Computed values

amorphous AlF3, ligand transfer F* + B(CH3)3 → CH3* + BF(CH3)2, which hands CH3 to a top Al atom (originally bonded to 5 F), 1.39 nm² cell | ωB97M-V//r2SCAN+rVV10 (remark: r2SCAN+rVV10 missed its lab check on barriers; a higher saddle may lie on the way; one site of one small amorphous model) | barrier height measured from the adsorbed state: 1.00 eV | energy of the TS referenced to the separated reactants: 0.38 eV | reverse barrier from the adsorbed products: 0.51 eV | maximum energy climb along the path through desorption, from any state to a later one: 1.00 eV
w-AlN, Y(Al)-Y(Al), charge -1, spin 1/2, about Cs symmetry, nucleus: Al with 4 N at 1.85 to 1.90 Å, 3.18 Å from the atom with the most spin, mean of 2 alike | r2SCAN on HSE06 geometries | ²⁷Al quadrupolar coupling constant: -2.57 MHz | net spin within the atom's Voronoi cell: 0.005 electrons
fluorinated wurtzite ZnO(0001), with 5.6 bridging F per nm², etch step *ZnF2 + *O + HF(g) + H2O(g) → *ZnF2-F + *O-H + H2O(g), where F is shared with Zn and Zn (HF splitting its H-F bond over ZnF2 and O, with H2O as the proton's relay), 1.08 nm² cell | HSE06-D3(BJ)//r2SCAN+rVV10 (remark: not checked against measurements; a higher saddle may lie on the way; other bonds change too; the barrier may be largely the molecule's release from another site; the polar slab has an unscreened field; the product isn't quite the equation's) | reverse barrier from the adsorbed products: 1.16 eV
CH3C(O)OOH + Si(OH)3(SiH2CH3) reaction yielding CH3COOH + Si(OH)3(OSiH2CH3) in water, undissociated solutes at 1 mol L⁻¹ in pure water, no explicit solvent molecules | ωB97M-V/C-PCM//B3LYP-D4 (remark: checked against only a few measurements) | Gibbs free energy of reaction at 25 °C: -562.5 kJ/mol
cubic O3Sc2 [Ia-3], V(Sc)-N(O), +2 charge state, on the scandium site with 6 oxygen neighbors between 2.08 and 2.16 Å | r²SCAN | mean QTAIM charge q(Sc) of 2 atoms 3.1 Å from the centre of the defect: 2.02 e | QTAIM charge of a single O atom 3.2 Å away from the defect centre: -1.30 e | QTAIM charge of a single O atom 3.3 Å away from the defect centre: -1.40 e | QTAIM charge of a single O atom 3.4 Å away from the defect centre: -1.40 e | QTAIM charge of a single Sc atom 3.5 Å away from the defect centre: 2.06 e | QTAIM charge of a single Sc atom 3.6 Å away from the defect centre: 2.06 e
SiH3N(CH3)2 adsorbate on Ni/Si-terminated NiSi(111) with a preadsorbed dmap density of 1.9 nm⁻², 1.54 nm² cell, dmap: 1-dimethylamino-2-propoxide | RPBE//rev-vdW-DF2 (remark: the same calculation in rev-vdW-DF2 missed its lab check on clean surfaces; an adsorbed state may be short-lived; it may split as it lands; the layer has a lower arrangement that the search missed; the clean surface's cell may differ in width; it binds differently on the clean surface) | ΔΔE_ads vs. clean surface (positive = weaker binding): -0.06 eV
argutite (GeO2), Cd(Ge), charge 0, spin 1, about D2h symmetry, nucleus: Cd with 6 O at 2.04 to 2.06 Å, part of the defect and with the most spin | HSE06 (remark: the isotropic part lacks core polarization) | smallest-magnitude eigenvalue of the ¹¹¹Cd hyperfine tensor A: 417 MHz | intermediate-magnitude principal value of the ¹¹¹Cd hyperfine tensor: 419 MHz | largest-magnitude principal value of the ¹¹¹Cd hyperfine tensor: 450 MHz
TiO2:Bi,Ta (rutile, 1 Bi_Ti + 1 Ta_Ti in 16 f.u.), energetically most favorable arrangement found, no external stress, P1 space group, axes of the rutile parent cell with a ≤ b, single-domain fixed-cell response at 0 K | PBEsol (remark: the same calculation in r2SCAN+rVV10 missed its lab check; the rutile cell can't hold a distortion that may lower it; functionals disagree on how polar it is; seems to include a switch that may be irreversible; the cell is polar, so this may be a frozen ferroelectric's response; undoped rutile TiO2 comes out much too soft) | large-signal permittivity along c over ±1 MV/cm: 405 | induced polarization P_ind at E = 1 MV/cm (along c, stiffer polarity): 27.32 μC/cm2 | electrostatic energy density stored under a c-axis field of 1 MV/cm in the stiffer sense: 10.17 J/cm³ | P_ind (1 MV/cm, c axis, softer polarity): 44.21 μC/cm2 | energy storage density at 1 MV/cm in the softer direction along the c axis: 10.25 J/cm³